Relaxed structures from a DFT study of these cases:
- an O vacancy with added NH near the interface of monoclinic HfO2(001) on amorphous SiO2
- an O vacancy near the interface of monoclinic HfO2(001) on amorphous SiO2

They can include metastable forms and reference structures, such as a clean host or a free molecule. Learned potentials proposed many of the starting structures, and made any amorphous part.

A periodic cell (HHf50NO177Si39, charge +6), relaxed in r2SCAN:
268
Lattice="11.4649 0 0 0.1224 11.5557 0 0 0 26.6217" pbc="T T T"
O 0.555 4.07 0.033
O 10.504 1.811 0.089
O 2.882 8.627 0.109
O 7.943 8.816 0.111
O 3.465 11.307 0.1
O 1.164 6.74 0.171
O 6.123 4.12 0.275
O 2.802 2.266 0.535
O 9.655 5.255 0.538
O 0.583 9.301 0.484
O 7.451 0.233 0.632
Hf 5.662 11.367 0.668
O 5.409 6.946 0.797
Hf 3.488 6.761 1.016
Hf 9.992 8.984 0.962
Hf 0.79 2.209 1.192
Hf 7.753 4.465 1.198
Hf 9.153 0.761 1.381
Hf 4.697 3.155 1.386
Hf 2.402 10.083 1.546
Hf 0.122 5.55 1.555
Hf 6.813 7.957 1.645
O 1.189 0.286 1.792
O 8.279 2.65 1.781
O 3.593 4.856 1.772
O 5.836 9.688 1.889
O 10.646 7.333 2.011
O 5.467 1.416 2.381
O 7.748 6.13 2.441
O 10.136 10.659 2.416
O 0.908 3.751 2.538
O 3.286 8.329 2.593
O 10.807 1.722 2.728
O 8.6 8.64 2.718
O 6.291 3.999 2.8
O 1.695 6.265 2.794
O 3.851 10.933 2.797
O 10.334 5.088 3.23
O 8.15 0.529 3.29
O 3.535 2.811 3.263
O 1.243 9.698 3.296
O 5.901 7.549 3.504
Hf 7.122 2.248 3.646
Hf 0.321 11.516 3.637
Hf 2.605 4.577 3.676
Hf 9.488 6.934 3.677
Hf 4.834 9.306 3.74
Hf 3.961 1.008 4.028
Hf 10.848 3.314 4.12
Hf 6.313 5.649 4.13
Hf 1.762 7.897 4.128
Hf 8.664 10.27 4.078
O 1.927 0.73 4.442
O 8.838 3.016 4.488
O 4.312 5.368 4.473
O 6.649 10.012 4.46
O 11.22 7.526 4.583
O 5.854 1.26 5.056
O 1.291 3.571 5.115
O 8.202 5.886 5.106
O 10.548 10.49 5.086
O 3.642 8.189 5.194
O 11.126 1.422 5.336
O 6.567 3.727 5.37
O 2.039 6.017 5.408
O 8.927 8.341 5.377
O 4.349 10.653 5.383
O 3.582 1.971 5.956
O 10.478 4.352 5.96
O 1.371 8.896 6.01
O 8.278 11.257 5.951
O 5.953 6.53 6.077
Hf 1.578 1.676 6.263
Hf 8.458 4.031 6.287
Hf 3.933 6.313 6.327
Hf 10.837 8.586 6.318
Hf 6.277 10.936 6.267
Hf 9.902 0.384 6.691
Hf 5.319 2.691 6.69
Hf 0.744 5.014 6.736
Hf 7.689 7.315 6.747
Hf 3.118 9.597 6.765
O 8.968 2.216 7.133
O 4.319 4.462 7.136
O 6.671 9.077 7.105
O 2.104 11.356 7.096
O 11.291 6.806 7.25
O 6.212 1.005 7.694
O 1.623 3.324 7.737
O 10.895 10.231 7.718
O 8.552 5.64 7.767
O 4.007 7.89 7.835
O 0.09 1.249 7.957
O 6.991 3.606 7.971
O 2.425 5.894 8.023
O 9.337 8.179 8.039
O 4.762 10.489 7.96
O 8.861 0.082 8.545
O 4.289 2.366 8.601
O 11.14 4.682 8.662
O 6.648 7.028 8.75
O 2.064 9.235 8.742
Hf 7.897 1.857 8.849
Hf 3.284 4.097 8.895
Hf 5.684 8.799 8.908
Hf 1.066 11.038 8.876
Hf 10.195 6.472 9.007
Hf 4.698 0.524 9.289
Hf 0.094 2.833 9.333
Hf 9.41 9.819 9.318
Hf 7.047 5.163 9.375
Hf 2.507 7.364 9.397
O 2.693 0.244 9.687
O 7.413 9.666 9.652
O 9.591 2.406 9.905
O 5.026 4.83 9.852
O 0.491 7.189 9.976
O 6.576 0.832 10.298
O 2.012 2.967 10.334
O 8.893 5.371 10.372
O 11.269 10.021 10.37
O 0.4 0.934 10.527
O 7.281 3.279 10.524
O 2.697 5.449 10.582
O 4.315 7.666 10.579
O 5.154 10.183 10.557
O 9.521 7.904 10.772
O 9.026 10.991 11.133
O 4.316 1.441 11.2
O 11.222 3.742 11.284
Hf 2.315 1.208 11.444
O 2.193 9.888 11.422
Hf 7.126 10.686 11.463
Hf 9.174 3.682 11.552
Hf 4.621 5.712 11.638
O 6.615 6.007 11.58
Hf 11.383 8.248 11.687
Hf 6.134 2.241 11.839
Hf 10.6 0.146 11.88
Hf 1.552 4.393 11.989
N 3.081 10.383 12.015
O 6.941 8.675 12.1
Hf 4.952 8.922 12.218
Hf 8.269 6.981 12.308
O 1.705 7.573 12.397
O 4.897 3.794 12.542
O 10.687 9.858 12.819
O 7.286 0.769 12.875
O 9.706 1.704 12.899
O 2.504 2.769 12.908
O 0.915 0.487 13.024
O 7.655 3.152 13.039
O 9.319 5.131 12.985
O 3.026 5.432 13.125
O 5.604 10.641 13.123
O 10.448 7.259 13.204
O 4.211 7.48 13.303
O 0.494 5.165 13.422
Si 2.654 6.965 13.57
H 10.182 9.646 13.621
O 4.797 1.581 13.716
Si 8.282 1.806 13.724
Si 3.946 3.006 13.653
Si 10.549 5.744 13.896
O 8.008 7.195 14.233
O 1.604 9.85 14.258
Si 5.142 0.075 14.372
Si 0.96 11.343 14.51
O 2.169 7.408 15.042
O 10.889 11.187 15.045
O 3.809 3.602 15.082
O 4.014 10.945 15.065
O 8.216 1.792 15.327
O 9.066 9.3 15.334
O 6.256 0.271 15.473
O 10.406 5.412 15.453
Si 1.603 8.84 15.571
O 1.703 0.499 15.666
Si 8.275 7.876 15.686
O 11.525 8.821 16.016
Si 10.37 9.964 16.048
Si 6.914 1.484 16.334
Si 3.02 11.141 16.342
O 5.957 2.795 16.377
O 6.856 8.093 16.372
Si 4.579 3.662 16.523
O 4.798 5.233 16.749
O 2.484 9.638 16.679
O 9.147 7.082 16.802
Si 10.301 5.957 17.004
O 0.24 6.628 17.426
O 3.558 0.39 17.542
O 3.525 3.031 17.547
O 10.084 10.508 17.495
O 4.646 7.796 17.572
O 7.194 0.916 17.803
Si 6.131 8.438 17.779
Si 4.251 6.251 17.904
O 6.317 10.032 17.879
O 2.67 6.104 18.069
O 10.004 4.843 18.163
Si 3.113 1.726 18.398
O 1.532 1.622 18.655
Si 1.241 6.477 18.697
Si 7.006 11.179 18.794
Si 10.014 10.693 19.112
O 5.019 5.768 19.233
O 6.702 7.785 19.157
O 10.707 0.469 19.47
O 1.343 7.85 19.519
O 8.432 10.774 19.45
Si 10.73 4.49 19.622
O 3.978 1.79 19.733
O 0.655 5.321 19.654
Si 0.396 1.537 19.823
O 11.094 2.944 19.839
O 10.74 9.454 19.853
O 5.9 11.423 19.93
Si 6.185 6.527 20.049
O 7.424 5.547 20.317
Si 0.724 9.002 20.444
O 1.783 10.238 20.439
Si 4.786 0.836 20.752
O 9.824 4.895 20.899
O 1.157 1.107 21.209
Si 8.36 5.047 21.534
O 5.496 6.885 21.488
O 3.631 0.064 21.613
O 5.819 1.736 21.587
Si 2.148 11.326 21.6
O 5.23 4.239 21.965
O 0.548 8.523 21.991
O 7.763 3.627 22.108
Si 6.265 3.055 22.371
Si 5.049 5.744 22.544
O 8.337 6.173 22.731
O 1.64 10.675 23.025
O 3.563 5.869 23.125
Si 0.737 9.343 23.368
O 6.099 2.579 23.933
O 5.998 5.825 23.86
Si 7.402 6.57 23.998
O 10.758 9.735 23.984
O 10.159 0.657 24.317
O 1.693 4.699 24.325
O 7.135 8.138 24.264
O 11.257 2.955 24.395
Si 3.203 5.171 24.537
O 8.268 10.412 24.505
O 3.578 1.433 24.601
O 1.372 8.419 24.552
O 10.689 5.467 24.751
Si 9.807 10.737 24.781
Si 4.843 2.458 24.904
O 4.105 3.893 24.986
Si 0.328 4.336 25.033
Si 11.11 1.584 25.18
Si 7.283 9.385 25.277
O 8.11 5.989 25.362
O 1.148 1.067 25.691
O 5.952 10.169 25.73
O 3.363 6.196 25.752
Si 9.667 6.163 25.774
Si 2.783 1.079 25.968
O 10.128 7.675 26.023
Si 1.398 8.229 26.14
O 5.244 1.82 26.381
O 9.944 10.748 26.428

A periodic cell (HHf50NO177Si39, charge +4, net moment 2 μB), relaxed in HSE06:
268
Lattice="11.4649 0 0 0.1224 11.5557 0 0 0 26.6217" pbc="T T T"
O 0.545 4.059 0.042
O 10.499 1.814 0.099
O 2.896 8.621 0.094
O 7.95 8.823 0.101
O 3.451 11.301 0.106
O 1.203 6.722 0.216
O 6.133 4.122 0.308
O 2.799 2.27 0.526
O 9.646 5.27 0.532
O 0.606 9.287 0.507
O 7.457 0.232 0.634
Hf 5.694 11.371 0.617
O 5.48 6.971 0.767
Hf 3.565 6.752 0.896
Hf 10.011 8.991 0.94
Hf 0.792 2.211 1.193
Hf 7.75 4.471 1.214
Hf 9.134 0.766 1.379
Hf 4.708 3.163 1.364
Hf 2.405 10.072 1.539
Hf 0.134 5.566 1.551
Hf 6.83 7.988 1.648
O 1.195 0.287 1.8
O 8.296 2.666 1.816
O 3.6 4.882 1.773
O 5.827 9.706 1.885
O 10.642 7.337 2.018
O 5.466 1.444 2.386
O 10.134 10.675 2.42
O 0.907 3.756 2.539
O 7.752 6.148 2.457
O 3.277 8.329 2.587
O 10.825 1.728 2.737
O 8.618 8.653 2.72
O 6.305 4.014 2.82
O 3.836 10.936 2.813
O 1.647 6.248 2.851
O 3.521 2.817 3.244
O 10.325 5.089 3.231
O 8.148 0.533 3.29
O 1.242 9.702 3.294
O 5.899 7.559 3.499
Hf 7.131 2.257 3.635
Hf 0.328 11.517 3.625
Hf 2.612 4.588 3.66
Hf 9.494 6.935 3.667
Hf 4.826 9.31 3.721
Hf 3.962 1.022 4.012
Hf 10.852 3.324 4.117
Hf 6.315 5.667 4.127
Hf 1.763 7.898 4.114
Hf 8.669 10.278 4.072
O 1.93 0.741 4.448
O 8.847 3.013 4.511
O 4.317 5.368 4.486
O 6.653 10.015 4.458
O 11.219 7.529 4.593
O 5.849 1.27 5.056
O 1.289 3.583 5.121
O 8.2 5.896 5.115
O 10.545 10.501 5.086
O 3.638 8.194 5.19
O 11.136 1.428 5.345
O 6.578 3.732 5.381
O 2.052 6.022 5.429
O 8.936 8.346 5.381
O 4.357 10.654 5.374
O 3.587 1.988 5.947
O 8.282 11.278 5.939
O 10.485 4.367 5.962
O 1.371 8.911 5.992
O 5.958 6.55 6.071
Hf 6.281 10.951 6.244
Hf 1.586 1.684 6.254
Hf 8.468 4.039 6.283
Hf 3.94 6.321 6.32
Hf 10.848 8.593 6.309
Hf 9.905 0.395 6.686
Hf 5.321 2.702 6.686
Hf 0.751 5.022 6.737
Hf 7.698 7.323 6.743
Hf 3.116 9.606 6.748
O 4.328 4.472 7.148
O 6.693 9.095 7.106
O 2.108 11.367 7.098
O 8.986 2.232 7.153
O 11.309 6.818 7.266
O 6.213 1.018 7.691
O 1.625 3.332 7.747
O 10.892 10.246 7.707
O 8.555 5.653 7.768
O 4.005 7.906 7.824
O 4.769 10.499 7.937
O 0.098 1.25 7.967
O 7.002 3.611 7.973
O 2.436 5.894 8.032
O 9.353 8.178 8.043
O 8.849 0.087 8.527
O 4.296 2.375 8.601
O 11.151 4.69 8.669
O 6.645 7.033 8.734
O 2.049 9.232 8.697
Hf 7.9 1.862 8.846
Hf 3.295 4.102 8.898
Hf 5.694 8.812 8.883
Hf 1.076 11.033 8.875
Hf 10.21 6.482 9.013
Hf 4.697 0.523 9.279
Hf 0.103 2.835 9.336
Hf 9.407 9.832 9.303
Hf 7.049 5.174 9.368
Hf 2.496 7.382 9.376
O 2.697 0.248 9.683
O 7.433 9.634 9.663
O 9.599 2.395 9.925
O 5.03 4.854 9.852
O 0.493 7.226 9.993
O 6.569 0.845 10.294
O 2.013 2.962 10.348
O 11.219 10.057 10.345
O 8.896 5.375 10.354
O 0.422 0.939 10.534
O 7.29 3.286 10.52
O 5.194 10.197 10.493
O 2.706 5.452 10.589
O 4.282 7.694 10.553
O 9.538 7.918 10.805
O 9.002 11.02 11.115
O 4.311 1.439 11.198
O 11.223 3.753 11.276
Hf 2.32 1.177 11.449
Hf 7.11 10.665 11.444
Hf 9.173 3.698 11.543
O 1.936 9.954 11.517
Hf 4.623 5.753 11.633
O 6.625 6.02 11.556
Hf 11.422 8.306 11.71
Hf 6.125 2.245 11.826
Hf 10.581 0.167 11.853
Hf 1.554 4.394 11.984
O 6.84 8.692 12.113
N 2.943 10.342 12.087
Hf 4.813 9.021 12.162
Hf 8.245 7.025 12.297
O 1.713 7.536 12.394
O 4.897 3.821 12.522
O 10.634 9.898 12.82
O 7.264 0.776 12.871
O 9.683 1.711 12.899
O 2.509 2.767 12.902
O 7.649 3.161 13.028
O 9.312 5.175 12.956
O 0.831 0.529 13.074
O 3.031 5.418 13.143
O 5.544 10.688 13.091
O 10.481 7.285 13.218
O 4.22 7.469 13.235
O 0.483 5.15 13.413
Si 3.946 3.044 13.631
Si 2.67 6.961 13.561
H 10.159 9.704 13.638
O 4.817 1.631 13.698
Si 8.26 1.811 13.709
Si 10.549 5.761 13.873
O 8.015 7.196 14.231
Si 5.111 0.117 14.343
O 1.518 9.856 14.291
Si 0.883 11.345 14.533
O 2.199 7.435 15.028
O 3.955 11.042 15.03
O 3.816 3.6 15.078
O 10.83 11.152 15.105
O 8.181 1.796 15.313
O 10.402 5.388 15.427
O 9.063 9.248 15.404
O 6.215 0.277 15.461
Si 1.597 8.846 15.579
O 1.621 0.491 15.701
Si 8.27 7.824 15.703
O 11.541 8.8 16.092
Si 10.362 9.918 16.106
Si 6.892 1.475 16.325
Si 2.98 11.166 16.323
O 5.943 2.791 16.403
O 6.849 8.018 16.389
Si 4.564 3.659 16.523
O 2.514 9.642 16.655
O 4.769 5.23 16.751
O 9.127 7.001 16.81
Si 10.297 5.893 16.989
O 0.23 6.565 17.419
O 3.52 0.399 17.532
O 3.505 3.03 17.54
O 4.648 7.785 17.602
O 10.069 10.447 17.555
O 7.188 0.887 17.782
Si 6.145 8.397 17.794
Si 4.237 6.242 17.917
O 6.376 9.982 17.881
O 10.014 4.771 18.145
O 2.659 6.118 18.095
Si 3.095 1.729 18.399
O 1.52 1.639 18.672
Si 1.213 6.451 18.705
Si 7.008 11.162 18.79
O 5.013 5.733 19.225
O 6.71 7.734 19.166
Si 10.006 10.68 19.161
O 10.717 0.451 19.469
O 1.266 7.825 19.522
O 8.425 10.802 19.488
Si 10.723 4.45 19.623
O 0.648 5.277 19.647
O 3.973 1.783 19.722
Si 0.395 1.517 19.846
O 11.077 2.912 19.881
O 10.707 9.452 19.934
O 5.867 11.4 19.886
Si 6.181 6.478 20.049
O 7.404 5.481 20.306
Si 0.701 8.976 20.481
O 1.779 10.194 20.452
Si 4.785 0.822 20.732
O 9.807 4.885 20.876
O 1.164 1.067 21.215
O 5.842 1.717 21.536
Si 8.349 5.013 21.53
O 5.49 6.849 21.474
O 3.635 0.044 21.589
Si 2.156 11.288 21.603
O 5.262 4.208 21.962
O 0.558 8.489 22.022
O 7.779 3.589 22.116
Si 6.277 3.013 22.367
Si 5.054 5.708 22.54
O 8.324 6.163 22.694
O 1.668 10.634 23.026
O 3.558 5.805 23.079
Si 0.744 9.322 23.395
O 6.005 5.833 23.843
O 6.083 2.495 23.905
Si 7.41 6.575 23.977
O 10.769 9.756 23.972
O 7.158 8.142 24.242
O 10.161 0.664 24.326
O 1.714 4.668 24.346
O 11.252 2.957 24.406
Si 3.23 5.146 24.522
O 8.283 10.413 24.504
O 3.548 1.399 24.587
O 1.355 8.399 24.582
O 10.714 5.469 24.759
Si 9.816 10.741 24.794
Si 4.822 2.413 24.882
O 4.129 3.857 24.942
Si 0.344 4.332 25.044
Si 11.105 1.59 25.195
O 8.141 5.994 25.317
Si 7.294 9.384 25.267
O 1.141 1.076 25.709
O 3.465 6.189 25.684
O 5.952 10.151 25.703
Si 9.684 6.172 25.768
Si 2.783 1.074 25.974
O 10.152 7.674 26.028
Si 1.399 8.198 26.172
O 5.215 1.794 26.363
O 9.975 10.746 26.426

A periodic cell (HHf50NO177Si39, charge +4), relaxed in HSE06:
268
Lattice="11.4649 0 0 0.1224 11.5557 0 0 0 26.6217" pbc="T T T"
O 0.542 4.057 0.042
O 10.497 1.81 0.102
O 2.891 8.62 0.097
O 7.947 8.82 0.102
O 3.449 11.3 0.108
O 1.197 6.721 0.214
O 6.134 4.12 0.308
O 2.797 2.268 0.526
O 9.642 5.268 0.529
O 0.602 9.285 0.51
O 7.455 0.226 0.641
Hf 5.691 11.368 0.62
O 5.472 6.97 0.77
Hf 3.557 6.75 0.9
Hf 10.008 8.988 0.943
Hf 0.791 2.208 1.194
Hf 7.75 4.465 1.215
Hf 9.133 0.761 1.384
Hf 4.707 3.161 1.364
Hf 0.129 5.564 1.549
Hf 2.402 10.07 1.542
Hf 6.825 7.985 1.648
O 1.193 0.285 1.804
O 8.294 2.659 1.818
O 3.596 4.877 1.77
O 5.825 9.704 1.888
O 10.636 7.333 2.018
O 5.464 1.44 2.388
O 10.132 10.669 2.426
O 0.902 3.754 2.537
O 7.748 6.145 2.454
O 3.274 8.327 2.589
O 10.822 1.723 2.739
O 8.613 8.65 2.723
O 6.302 4.008 2.819
O 1.645 6.247 2.847
O 3.833 10.932 2.818
O 3.516 2.811 3.241
O 10.321 5.085 3.229
O 8.147 0.528 3.298
O 1.239 9.699 3.299
O 5.897 7.556 3.5
Hf 7.125 2.25 3.637
Hf 0.324 11.513 3.63
Hf 2.608 4.584 3.655
Hf 9.49 6.932 3.668
Hf 4.824 9.306 3.724
Hf 3.958 1.019 4.013
Hf 10.845 3.32 4.114
Hf 6.312 5.662 4.124
Hf 1.76 7.895 4.116
Hf 8.665 10.272 4.08
O 1.926 0.733 4.451
O 8.842 3.007 4.51
O 4.313 5.364 4.48
O 6.65 10.012 4.464
O 11.216 7.53 4.593
O 5.846 1.263 5.06
O 1.283 3.577 5.114
O 8.195 5.889 5.109
O 10.543 10.494 5.098
O 3.633 8.191 5.189
O 11.13 1.421 5.349
O 6.573 3.725 5.378
O 2.048 6.017 5.423
O 8.931 8.341 5.382
O 4.354 10.648 5.382
O 3.582 1.988 5.94
O 10.478 4.358 5.957
O 1.37 8.908 6.003
O 8.279 11.263 5.956
O 5.953 6.54 6.067
Hf 1.582 1.683 6.254
Hf 8.462 4.03 6.281
Hf 3.936 6.314 6.314
Hf 10.844 8.59 6.312
Hf 6.277 10.939 6.256
Hf 9.902 0.388 6.698
Hf 5.316 2.695 6.685
Hf 0.747 5.014 6.728
Hf 7.688 7.319 6.74
Hf 3.119 9.601 6.752
O 4.325 4.467 7.143
O 6.673 9.08 7.106
O 2.119 11.37 7.112
O 8.978 2.22 7.155
O 11.301 6.81 7.257
O 6.206 1.01 7.698
O 1.618 3.328 7.734
O 10.894 10.235 7.733
O 8.548 5.647 7.754
O 3.996 7.898 7.816
O 0.097 1.246 7.967
O 6.996 3.6 7.97
O 2.429 5.886 8.024
O 9.348 8.178 8.044
O 4.763 10.489 7.953
O 8.863 0.078 8.554
O 4.273 2.365 8.589
O 11.141 4.682 8.653
O 6.649 7.025 8.73
O 2.055 9.234 8.72
Hf 7.894 1.851 8.853
Hf 3.288 4.102 8.897
Hf 5.69 8.795 8.904
Hf 1.077 11.037 8.873
Hf 10.198 6.467 8.996
Hf 4.692 0.526 9.285
Hf 0.091 2.837 9.332
Hf 9.412 9.816 9.326
Hf 7.039 5.163 9.364
Hf 2.501 7.372 9.367
O 2.686 0.217 9.727
O 7.428 9.641 9.651
O 9.592 2.386 9.928
O 5.018 4.846 9.85
O 0.476 7.205 9.991
O 6.565 0.831 10.303
O 1.995 2.999 10.329
O 8.897 5.356 10.325
O 11.295 10.039 10.402
O 0.409 0.946 10.539
O 7.282 3.276 10.511
O 4.316 7.666 10.507
O 5.18 10.217 10.504
O 2.698 5.477 10.591
O 9.499 7.921 10.793
O 9.012 10.961 11.145
O 4.298 1.465 11.186
O 11.211 3.754 11.275
Hf 2.293 1.214 11.466
Hf 9.161 3.706 11.536
Hf 7.103 10.636 11.466
Hf 4.619 5.778 11.628
O 6.627 5.982 11.55
O 2.593 9.654 11.565
Hf 11.355 8.26 11.703
Hf 6.121 2.244 11.823
Hf 10.577 0.16 11.863
Hf 1.54 4.416 11.977
O 6.795 8.663 12.075
N 3.122 10.621 12.071
Hf 4.696 9.092 12.155
Hf 8.177 7.054 12.314
O 1.642 7.551 12.437
O 4.893 3.825 12.523
O 10.68 9.887 12.838
O 7.27 0.783 12.867
O 9.688 1.702 12.909
O 2.499 2.788 12.908
O 7.646 3.162 13.023
O 9.279 5.17 12.953
O 0.839 0.515 13.058
O 3.012 5.427 13.141
O 10.405 7.288 13.229
O 4.184 7.484 13.204
O 5.659 10.639 13.15
O 0.453 5.179 13.394
Si 3.95 3.041 13.627
Si 2.648 6.965 13.561
H 10.183 9.684 13.641
O 4.811 1.614 13.682
Si 8.26 1.817 13.71
Si 10.508 5.759 13.867
O 7.963 7.196 14.249
Si 5.15 0.11 14.344
O 1.576 9.869 14.269
Si 0.905 11.345 14.525
O 2.221 7.44 15.042
O 3.981 11.025 15.009
O 3.829 3.591 15.076
O 10.859 11.151 15.109
O 8.187 1.813 15.316
O 10.382 5.379 15.422
O 9.079 9.241 15.387
O 6.214 0.312 15.49
Si 1.625 8.857 15.569
O 1.654 0.509 15.671
Si 8.261 7.833 15.708
O 0.1 8.804 16.061
Si 10.376 9.91 16.097
Si 6.904 1.509 16.339
Si 3.008 11.181 16.303
O 5.964 2.83 16.416
O 6.852 8.048 16.409
Si 4.573 3.681 16.522
O 4.759 5.258 16.735
O 2.523 9.667 16.651
O 9.122 7.004 16.806
Si 10.287 5.891 16.982
O 0.221 6.565 17.408
O 3.544 0.426 17.505
O 3.519 3.054 17.547
O 4.643 7.809 17.605
O 10.075 10.419 17.55
O 7.196 0.917 17.797
Si 6.139 8.425 17.807
Si 4.233 6.264 17.909
O 6.369 10.01 17.886
O 10.006 4.77 18.139
O 2.654 6.135 18.088
Si 3.108 1.743 18.389
O 1.532 1.644 18.657
Si 1.204 6.456 18.695
Si 7.013 11.184 18.794
O 5.013 5.748 19.212
O 6.698 7.76 19.179
Si 10.011 10.681 19.152
O 10.729 0.453 19.436
O 1.251 7.83 19.514
O 8.432 10.815 19.48
Si 10.719 4.45 19.614
O 0.642 5.281 19.637
O 3.978 1.784 19.717
Si 0.403 1.519 19.827
O 11.082 2.913 19.867
O 10.704 9.462 19.946
O 5.877 11.41 19.898
Si 6.173 6.492 20.049
O 7.399 5.497 20.302
O 1.782 10.19 20.45
Si 0.698 8.978 20.482
Si 4.785 0.828 20.736
O 9.8 4.882 20.867
O 1.163 1.067 21.2
O 5.834 1.724 21.544
Si 8.345 5.02 21.524
O 5.476 6.854 21.472
O 3.632 0.047 21.587
Si 2.154 11.289 21.597
O 5.254 4.213 21.961
O 0.56 8.488 22.023
O 7.771 3.598 22.111
Si 6.272 3.022 22.37
Si 5.047 5.713 22.54
O 8.323 6.17 22.688
O 1.661 10.639 23.022
O 3.553 5.808 23.084
Si 0.742 9.325 23.394
O 6.005 5.836 23.839
O 6.083 2.505 23.909
Si 7.41 6.579 23.972
O 10.765 9.755 23.971
O 7.155 8.145 24.239
O 10.158 0.662 24.328
O 1.712 4.663 24.346
O 11.248 2.955 24.408
Si 3.226 5.146 24.526
O 8.28 10.414 24.507
O 3.549 1.399 24.588
O 1.353 8.405 24.583
O 10.714 5.469 24.758
Si 9.814 10.739 24.796
Si 4.821 2.414 24.885
O 4.127 3.858 24.947
Si 0.342 4.33 25.044
Si 11.103 1.588 25.197
O 8.141 5.995 25.31
Si 7.291 9.384 25.269
O 1.14 1.074 25.709
O 3.459 6.189 25.687
O 5.949 10.15 25.705
Si 9.682 6.172 25.765
Si 2.783 1.073 25.974
O 10.15 7.674 26.029
Si 1.395 8.198 26.173
O 5.215 1.792 26.365
O 9.973 10.743 26.428
